First-principles data

Ta3MoAs4P4 (Cm), Pb substituting for Ta (next to 5 As, 3 P and 3 Ta), 1 in 9
functional: r²SCAN
electronic DOS in a window of about ±0.4 eV centered on the Fermi energy: 0.333 states/eV per atom

Sn7Co2La3 (P2/m), neutral Sn vacancy (V(Sn)) (site 1 of 4), 24-atom cell
functional: PBEsol
electronic DOS in a window of about ±0.4 eV centered on the Fermi energy: 0.661 states/eV per atom

Pd3ScMg2 (P4/mmm), neutral H interstitial (H(i)), 24-atom cell
functional: MS-B86bl
electronic DOS in a window of about ±0.4 eV centered on the Fermi energy: 0.418 states/eV per atom

Zr5Te4 (I4/m)
functional: HSE03
electronic DOS in a window of about ±0.4 eV centered on the Fermi energy: 0.563 states/eV per atom

ReYbBa2O6 (Fm-3m), N-for-O substitution (N(O)), 1 in 24
functional: r2SCAN+SOC
remark: doubtful: the run may have ended in a false, metastable or unconverged electronic or spin state
electronic DOS in a window of about ±0.4 eV centered on the Fermi energy: 1.075 states/eV per atom

Co2Sb3 (R-3c), neutral Sb interstitial, 30-atom cell
functional: N12
remark: doubtful: the average over energy may be far from the value at the Fermi level itself, and can even change the other way
electronic DOS in a window of about ±0.4 eV centered on the Fermi energy: 0.686 states/eV per atom

In2RhY6 (P-62m), neutral In on the Y site (In(Y)) (14-fold site), 27-atom cell
functional: v2-sregTM
electronic DOS in a window of about ±0.4 eV centered on the Fermi energy: 1.167 states/eV per atom

Sr5InGa5 (P-6m2), La substituting for Sr (5-fold site), 1 in 15
functional: OFR2
electronic DOS in a window of about ±0.4 eV centered on the Fermi energy: 0.512 states/eV per atom

PdPtSc2 (Fm-3m)
functional: HSE06
electronic DOS in a window of about ±0.4 eV centered on the Fermi energy: 0.479 states/eV per atom

Zn14AgHf (Amm2), neutral Ag on the Zn site (Ag(Zn)) (next to 11 Zn), 32-atom cell
functional: HSE06
electronic DOS in a window of about ±0.4 eV centered on the Fermi energy: 0.241 states/eV per atom

BiSn5Cu4Au2 (P3m1), neutral Sn vacancy (V(Sn)) (site 3 of 5), 36-atom cell
functional: HISS
electronic DOS in a window of about ±0.4 eV centered on the Fermi energy: 0.303 states/eV per atom

TiZr2HfN4 (I-4m2), neutral N vacancy (V(N)) (next to 1 Hf, 2 Ti and 3 Zr), 32-atom cell
functional: r²SCAN
electronic DOS in a window of about ±0.4 eV centered on the Fermi energy: 0.384 states/eV per atom

Al3Pt4ScLa2 (P-4m2), neutral Pt vacancy (V(Pt)) (site 3 of 3), 30-atom cell
functional: PBEsol
electronic DOS in a window of about ±0.4 eV centered on the Fermi energy: 0.777 states/eV per atom

AlTi2C (R3m)
functional: MGGAC
electronic DOS in a window of about ±0.4 eV centered on the Fermi energy: 0.381 states/eV per atom

Sc2Se (P63/mmc)
functional: MS0
electronic DOS in a window of about ±0.4 eV centered on the Fermi energy: 1.224 states/eV per atom

Ga2Al3Zn3 (R-3m)
functional: WC
electronic DOS in a window of about ±0.4 eV centered on the Fermi energy: 0.326 states/eV per atom